Simulation summary

Crystal & System & Theory & Remark & O 1s binding energy shift in the initial-state approximation, relative to the O mean in the pristine film [eV] & Initial-state O 1s core-level binding energy shift relative to the same atom in the defect-free structure [eV] \\
\hline
amorphous In-Zn oxide (In:Zn = 2:1) & O atom (bonded to 3 In and 1 Zn; 3.59 Å from the defect) at interstitial H (charge +1; as a hydroxyl; nearest metals Zn at 2.4 Å, Zn at 2.5 Å, In at 2.6 Å, Zn at 2.6 Å and Zn at 3.0 Å) & DFT (r2SCAN) & not checked against measurements; a learned potential made the glass; without the cell's charged background, about 0.2 eV higher per unit of positive charge; with the core hole its sign may differ & 0.23 & 0.05 \\
amorphous oxide with a metal composition of In:Ga:Zn = 2:3:1 & O atom (bonded to 3 In; 2.86 Å from the defect) at an O vacancy holding one H (charge +1; as H on metal; the missing O was bonded to 2 In, 1 Ga and 1 Zn; nearest metals Ga at 2.1 Å, In at 2.2 Å, Zn at 2.3 Å, In at 2.9 Å and Ga at 3.5 Å) & DFT (r2SCAN) & not checked against measurements; a learned potential made the glass; without the cell's charged background, about 0.2 eV higher per unit of positive charge; with the core hole its sign may differ & -0.31 & 0.13 \\
amorphous oxide with a metal composition of In:Ga:Zn = 5:1:6 & O atom (bonded to 2 In and 2 Zn; 3.02 Å from the defect) at interstitial H (charge -1; as H on metal; nearest metals Zn at 1.7 Å, In at 1.9 Å, Zn at 2.2 Å, Zn at 3.3 Å and Zn at 3.3 Å) & DFT (r2SCAN) & not checked against measurements; a learned potential made the glass; usually not the lowest form at this charge; without the cell's charged background, about 0.2 eV higher per unit of positive charge; with the core hole its sign may differ & 0.01 & -0.15 \\
amorphous In-Ga-Zn oxide (In:Ga:Zn = 4:1:1) & O atom (neighbours Ga at 1.93 Å (which has 4 O), Ga at 2.08 Å (4 O), In at 2.13 Å (6 O), In at 2.21 Å (6 O); 2.58 Å from the defect) at interstitial H (charge -1; as H on metal; nearest metals Ga at 1.6 Å, In at 2.8 Å, In at 3.1 Å, In at 3.3 Å and Ga at 3.3 Å) & DFT (r2SCAN) & not checked against measurements; a learned potential made the glass; usually not the lowest form at this charge; without the cell's charged background, about 0.2 eV higher per unit of positive charge; with the core hole its sign may differ & -0.20 & -0.77 \\